Simulation summary

1. pristine iridium (111) substrate, surface Ir atom (bonded to 9 Ir, and to Ti of the adsorbate; level with the adsorbate-free surface's top heavy atom) beside intact adsorbed TiF4, coverage 0.98 per nm²: r2SCAN on r2SCAN+rVV10 geometries Bader charge of Ir (ground state) -0.39 e, Bader charge of Ir (with the core hole, counting its charge) -0.51 e